1. AlI4Tl [P2_1/c], selenium atom occupying an iodine lattice site (site 1 of 4), 1 in 16: PBEsol total spin magnetic moment of the cell 1 μB, largest local spin magnetic moment μ_spin 0.269 μB
2. hexagonal La2O3 [P-3m1], lead atom occupying a lanthanum lattice site, 1 in 18: r²SCAN total spin magnetic moment of the cell 1 μB, largest local spin magnetic moment μ_spin 0.152 μB
3. BaO15Sr4Ta4 [P3m1]: r²SCAN (remark: doubtful: the cell and its end members may not have kept one structure) formation energy referenced to the P-3m1 phases of Ba5Ta4O15 and Sr5Ta4O15 -2.441 meV/atom
4. Au2Ba5Sr2 [P-3m1], neutral native strontium interstitial, 36-atom cell: HSE06 calculated highest occupied to lowest unoccupied eigenvalue gap 0.000 eV
5. Sc3SeSi [P2_1/m]: PBEsol electronic DOS in a window of about ±0.2 eV centered on the Fermi energy 1.007 states/eV per atom, shear modulus (VRH average) 40.96 GPa, aggregate Young's modulus Y (VRH) 104.3 GPa, Poisson's ratio (Hill) 0.274, isotropic aggregate VP 5.881 km/s, transverse elastic wave velocity in the polycrystal 3.284 km/s
6. C5Ti4W4 [R3m], zirconium atom occupying a titanium lattice site (3-fold site), 1 in 8: PET-MAD-S 1.6 (machine-learned potential) substitutional energy 0.54 eV
7. eta-AuSn4 [Ccce], (010) slab, 17.6 Å film: r²SCAN+rVV10+SOC (remark: doubtful: it includes the strain energy of another functional's geometry) E_surf 0.59 J m⁻²
8. Ag3Bi2CsRb2 [R-3m], mercury atom occupying a silver lattice site, 1 in 12: HSE06 (remark: doubtful: differences from other cells or methods may come from unequal k-meshes, smearings or other settings) calculated largest energy gap near the Fermi level 1.360 eV
9. Au5Cu6Mn [Immm], (001) slab, 11.8 Å film: PBEsol magnetic moment 0.34 μB per atom
10. CaPd6Y [P4/mmm], strontium atom occupying a calcium lattice site, 1 in 4: r²SCAN electronic DOS in a window of about ±0.4 eV centered on the Fermi energy 0.643 states/eV per atom
11. NbO4V [Pmma], hafnium atom occupying a vanadium lattice site, 1 in 4: r²SCAN a-axis length 3.955 Å, unit-cell parameter b 6.274 Å, unit cell dimension c 8.918 Å, average distance from the dopant site to its 5 nearest neighbors 2.008 Å, relative change in mean atomic volume 3.070 %
12. Mo2NbS10Ti2 [Cm], isolated sheet, 2 layers: r²SCAN+D3(BJ)-ATM work function 6.21 eV
13. Ca3Mg4Y2 [P-3m1], (10-10) slab, 9.5 Å film: r²SCAN average distance from each atom to its closest neighbor 3.287 Å, film thickness (nucleus to nucleus) 7.760 Å, minimum atomic pair distance r_min 3.181 Å
14. LaRhSn2 [Cmcm]: PBEsol volume 24.2 Å³ per atom
15. Cd6S5Se [C222]: r²SCAN volume 25.9 Å³ per atom
16. GdSi [Pnma], (010) slab, 3.8 Å film: HSE06 magnetic moment 3.50 μB per atom
17. ZrCo3Si2 [P6/mmm], neutral C interstitial, 36-atom cell, from the pure elements: r²SCAN energy of formation 1.47 eV
18. FInO3Se [P-1]: SevenNet-0 (machine-learned potential) formation energy per atom -1.43 eV/atom
19. As6Ga3In4Sb [R3m], neutral antimony on the indium site (site 4 of 4), 42-atom cell: LDA (remark: doubtful) total spin magnetic moment of the cell 0.227 μB, largest local spin magnetic moment μ_spin 0.068 μB
20. Sr2CaNi9 [R3m]: PBEsol volume 14.6 Å³ per atom
21. L12-ordered Au3Cu, tin atom occupying a gold lattice site, 1 in 24: r²SCAN substitutional energy 0.21 eV
22. AgAu6In2Sb [Cm], lead atom occupying an indium lattice site (10-fold site), 1 in 6: mBEEF (remark: doubtful: it includes the strain energy of another functional's geometry) substitutional energy 0.61 eV
23. Ga3In3N8Sc2 [Cm], neutral scandium vacancy (site 2 of 2), 32-atom cell: r²SCAN+rVV10 (remark: doubtful: the cell, or its vacuum, may be too small for this result) total spin magnetic moment of the cell 1 μB, largest local spin magnetic moment μ_spin 0.668 μB
24. AgAuBa4N2Rh2 [I4/mmm]: HSE06 calculated energy band gap 0.00 eV